{"compound": "orthorhombic ZrHfAs₂S₂(100) surface", "space_group": "No. 44", "system": "7.1 Å film", "method": "r²SCAN", "density of states within about 0.2 eV of the Fermi level [states/eV per atom]": 0.238}
{"compound": "CoAsS", "space_group": "P213", "system": "Sb substituting for As, 1 in 8", "method": "PET-MAD-S 1.6+D3(BJ) (machine-learned potential)", "substitution energy [eV]": 0.69}
{"compound": "trigonal IrLiCs₂Br₆", "space_group": "No. 164", "system": "Cl_Br defect, 1 in 18", "method": "r²SCAN+D3(BJ)-ATM", "calculated widest gap near the Fermi level [eV]": 2.009, "calculated gap between filled and empty levels [eV]": 2.009}
{"compound": "orthorhombic La₃GeS₂", "space_group": "No. 71", "method": "PET-OMat-S (machine-learned potential)", "volume [Å³ per atom]": 27.3}
{"compound": "orthorhombic BiIn₂Se₄", "space_group": "No. 74", "system": "Ge_In defect (6-fold site), 1 in 8", "method": "PET-OMat-S (machine-learned potential)", "substitution energy [eV]": 0.55}
{"compound": "monoclinic AlGa₃InP₅(010) surface", "space_group": "No. 8", "system": "7.8 Å film", "method": "GGA-PBEsol", "surface energy [J/m²]": 0.84}
{"compound": "InAgAu", "system": "(001)-oriented slab, about 9 Å thick, with Ni for the outermost Au", "method": "GGA-PBEsol", "work function [eV]": 4.59}
{"compound": "In₂MgSr₃", "system": "(110)-oriented slab, about 9 Å thick, with Cd for the outermost In", "method": "SOGGA", "work function [eV]": 2.83}
{"compound": "tetragonal ZrY₂As₃", "space_group": "No. 139", "method": "HISS", "density of states within about 0.2 eV of the Fermi level [states/eV per atom]": 0.229}
{"compound": "tetragonal In₂ZnRh₂(100) surface", "space_group": "No. 127", "system": "13.0 Å film", "method": "vdW-DF3-opt1", "density of states within about 0.2 eV of the Fermi level [states/eV per atom]": 0.486}
{"compound": "antifluorite Na₂Se", "system": "neutral V_Na defect, 24-atom cell", "method": "SCAN", "net spin moment of the cell [μB]": 1, "largest spin moment on one atom [μB]": 0.133}
{"compound": "beta-CoSO₄", "system": "neutral V_O defect (1-fold site), 48-atom cell", "method": "r²SCAN+rVV10", "remark": "not the ground state", "calculated widest gap near the Fermi level [eV]": 1.448, "calculated gap between filled and empty levels [eV]": 1.448}
{"compound": "orthorhombic ScOF", "space_group": "No. 70", "system": "Ti_Sc defect, 1 in 8", "method": "r²SCAN", "net spin moment of the cell [μB]": 1, "largest spin moment on one atom [μB]": 0.760}
{"compound": "tetragonal Ir₄Ba₃Ge₄", "space_group": "No. 121", "system": "Ru_Ir defect, 1 in 12", "method": "rMS-RPBEl", "remark": "doubtful: it includes the strain energy of another functional's geometry", "substitution energy [eV]": 0.51}
{"compound": "tetragonal VGeO₄", "space_group": "No. 109", "method": "r²SCAN", "formation energy [eV per atom]": -2.26}
{"compound": "monoclinic AlAuS₂(001) surface", "space_group": "No. 15", "system": "5.8 Å film", "method": "rev-vdW-DF2", "remark": "doubtful: it includes the strain energy of another functional's geometry", "surface energy [J/m²]": 0.46}
{"compound": "Fe2Zr3Si4", "space_group": "C2/m", "system": "(010) surface, 7.8 Å film", "method": "HSE", "magnetic moment [μB per atom]": 0.53}
{"compound": "orthorhombic Mo₂W₃Ta₃", "space_group": "No. 38", "method": "SOGGA", "density of states within about 0.4 eV of the Fermi level [states/eV per atom]": 0.591}
{"compound": "monoclinic Pd₆Sr₂BSi", "space_group": "No. 12", "method": "HSE", "density of states within about 0.4 eV of the Fermi level [states/eV per atom]": 0.319}
{"compound": "α-V₂Zn₃O₈", "system": "As_O defect (4-fold site), 1 in 16", "method": "GGA-PBEsol", "lattice constant a [Å]": 6.219, "lattice constant b [Å]": 11.84, "lattice constant c [Å]": 8.397, "mean distance from the doped site to its 4 nearest neighbours [Å]": 2.417, "change in volume per atom [%]": 7.776}
{"compound": "FePd2Ni5", "space_group": "I4/mmm", "method": "r²SCAN", "density of states within about 0.4 eV of the Fermi level [states/eV per atom]": 0.780, "spin polarisation near the Fermi level [%]": -56.85, "largest spin moment on one atom [μB]": 3.202}
{"compound": "rhombohedral Ga₄ZnMgO₈", "space_group": "No. 160", "system": "neutral V_Ga defect (6-fold site), 56-atom cell", "method": "DD-r²SCANH", "remark": "doubtful", "calculated widest gap near the Fermi level [eV]": 2.027, "calculated gap between filled and empty levels [eV]": 2.027, "experiment": "undoped Zn0.5Mg0.5Ga2O4 (alloy, spinel, Fd-3m): optical gap = 4.75 eV (single crystal, 298 K, direct, from α² extrapolation, optical absorption)"}
{"compound": "orthorhombic CoTeO₃", "space_group": "No. 62", "method": "r²SCAN+rVV10", "remark": "not the ground state; doubtful: it includes the strain energy of another functional's geometry", "formation energy [eV per atom]": -1.14}
{"compound": "orthorhombic Nb₂HfB₄(010) surface", "space_group": "No. 71", "system": "8.3 Å film", "method": "HSEsol", "density of states within about 0.2 eV of the Fermi level [states/eV per atom]": 0.416}
{"compound": "orthorhombic CoYGe₂(100) surface", "space_group": "No. 63", "system": "10.2 Å film", "method": "r²SCAN+rVV10", "density of states within about 0.2 eV of the Fermi level [states/eV per atom]": 0.735}
{"compound": "Cu4TeSe5", "space_group": "Pmmn", "system": "P substituting for Se (next to 4 Cu), 1 in 20", "method": "r²SCAN", "density of states within about 0.4 eV of the Fermi level [states/eV per atom]": 0.554}
{"compound": "RuCu3Al6", "space_group": "P3m1", "system": "Si substituting for Al (site 3 of 6), 1 in 24", "method": "GGA-PBEsol", "substitution energy [eV]": 0.15}
{"compound": "cubic CoInSb", "space_group": "No. 216", "system": "Ni_Co defect, 1 in 8", "method": "AM05", "density of states within about 0.4 eV of the Fermi level [states/eV per atom]": 0.635}
{"compound": "zircon-type ZrSiO₄", "system": "B_Si defect, 1 in 8", "method": "N12", "net spin moment of the cell [μB]": 1, "largest spin moment on one atom [μB]": 0.194}
{"compound": "orthorhombic VAlO₄(110) surface", "space_group": "No. 63", "system": "9.1 Å film", "method": "r²SCAN", "calculated band gap [eV]": 1.40}
{"compound": "trigonal CuMgCa", "space_group": "No. 157", "system": "Au_Cu defect (next to 3 Ca and 6 Mg), 1 in 18", "method": "r²SCAN", "density of states within about 0.4 eV of the Fermi level [states/eV per atom]": 0.570}
{"compound": "BaCaPtAl", "space_group": "R3m", "system": "K substituting for Ba, 1 in 7", "method": "PET-MAD-S 1.6 (machine-learned potential)", "substitution energy [eV]": 0.72}